Computed values

With r2SCAN-D4//ωB97X-D3(BJ), we obtain for the reactant complex of the gas-phase ligand exchange TaF5 + In(CH3)3 → Ta(CH3)F4 + In(CH3)2F (singlet) (remark: not checked against measurements) a H(298 K) − ΣH(free reactants, 298 K) of -14.2 kJ/mol.
Calculations on B2H6 adsorbed on GaN(0001), with OH on three in four of the top Ga atoms and H2O on the rest (coverage 0.95 per nm², intact) with r2SCAN+rVV10 (remark: not checked against measurements; the slab has an unscreened polarization field; the surface is metastable, as it has a lower form; at best metastable, as a reacted form is lower in r2SCAN+rVV10) yield a binding energy to the surface (negative if bound) of -0.31 eV.
With r2SCAN-D4/SMD//B3LYP-D4, we obtain for HF2⁻ etching of the Si–Sb bond of SiF3–SbH2 in water, a cluster representation of antimony-doped silicon (3 extra explicit H2O, [etchant] = 1 M, associative pathway) (remark: this method missed its lab check) a Δ‡G at 25 °C (greatest increase from the reactants or any preceding local minimum) of 26.7 kJ/mol and a log10 of the per-bond transition state theory rate in s⁻¹ at 25 °C in 1 M etchant of 8.1.
With r2SCAN+rVV10//rev-vdW-DF2, we obtain for the loss of one O atom from adsorbed HCHO to the Mo(110) surface, leaving CH2* and O*, at a C6H6 precoverage of 1.7 per nm² (supercell area of 1.75 nm²) (remark: the same calculation in rev-vdW-DF2 missed its lab check on clean surfaces' barriers; the clean surface's cell may differ in width) a ΔEa,app (covered − clean), with gas-phase reference states of 0.03 eV.
Calculations on the aqueous cleavage of the B-O bond of BF2-OSi(OH)3 (a cluster model of borosilicate glass) by F⁻ (3 further explicit waters, etchant at 1 mol/L, associative path) with r2SCAN-D4/SMD//B3LYP-D4 (remark: this method missed its lab check; the vibrations don't confirm a saddle) yield a Gibbs energy of the second transition state relative to the separated reactants (B-F forms, B-O breaks and H transfer, 25 °C) of 11.7 kJ/mol.
Calculations on one Ga atom on free-standing pristine monolayer 1T-PtS2 with r2SCAN+rVV10 (remark: this method missed its lab check; at its deepest site the atom has taken the place of one Pt, which it pushed off) yield an Eb at the lowest-energy site, relative to the free atom (positive = bound) of 3.02 eV and a formation energy at the most stable site, referenced to bulk Ga of 0.01 eV.
Calculations on β-Ga2O3 (space group C2/m) doped with 1.6×10²¹ cm⁻³ Mn (4.17% substitution on the Ga sublattice) (uncharged dopants in a regular array, each next to 6 oxygen atoms, r2SCAN lattice as before doping, mirror-only site symmetry, SOC ignored) with HSE06 on r2SCAN geometries (remark: not checked against measurements) yield a calculated EC − EV of the undoped host of 4.149 eV.
With DD-PBE0 on HSE06 geometries, we obtain for Cl on O's site next to N on O's site in beta-Ga2O3 (C2/m) (charge +1, spin 1/2, on the O site with 3 Ga at a mean 1.91 Å and the O site with 3 Ga at a mean 1.87 Å, about C1 symmetry, nucleus: Cl with 3 Ga at 2.28 to 2.41 Å, part of the defect, 3.15 Å from the atom with the most spin) a ³⁵Cl quadrupole coupling constant of -14.7 MHz and a spin-up minus spin-down electron count in the atom's Voronoi cell of 0.005 electrons.
With HSE06, we obtain for Al vacancy decorated with 2 H atoms near the amorphous Al2O3/amorphous InGaZnO4 interface (in the amorphous Al2O3, 1.8 Å away from interface 1) (remark: one site in one model) a net magnetic moment (spin only) in charge state 0 of 1 μ_B and a largest atomic Hirshfeld spin population, on O, charge state 0 of 0.61 μ_B.
With rev-vdW-DF2, we obtain for the band of the Ge-Si stretch of SiH2 bonded to Cl and Ge (one mode per cell) at the reacting site after the step SiH2Cl2(g) → SiH2Cl* + Cl* (at two bonded surface atoms (bare Ge and bare Ge)) on otherwise H-passivated (110) surface of Si (1.3 nm² surface cell) (remark: the product may have lower forms; less sure, as it couples to atoms that were held) a wave number (harmonic) of 324 cm⁻¹.
Calculations on the etch step (*N)2GeF2 + HF(g) + H2O(g) → (*N)GeF3···*NH + H2O(g) (HF adding across the Ge-N back bond, with H2O as the proton's relay; once the site has reacted with 1 HF; Ge in place of the reacting Si atom; the site also has a dative bond to *NH2) on β-Si3N4(0001) surface with 6.0 NH2 groups and 6.0 NH groups per nm² (cell area 1.50 nm²) with rev-vdW-DF2//r2SCAN+rVV10 (remark: not checked against measurements) yield an energy of co-adsorption of both molecules prior to reaction (exothermic negative) of -1.50 eV.
Calculations on a Pca2_1 HfO2 (011) slab in vacuum (6 cation layers) (polar along c, added OH⁻/H⁺ ion pairs at 1 per 37 Å² cell, anion on the positive face and cation on the negative) with one-shot HSE06 on r2SCAN+rVV10 orbitals and geometries (remark: not checked against measurements; the bare film is only metastable) yield a reaction energy relative to the bare film per pair of charges added to the surfaces, with uptake of H2O (negative if favorable) of -3.084 eV.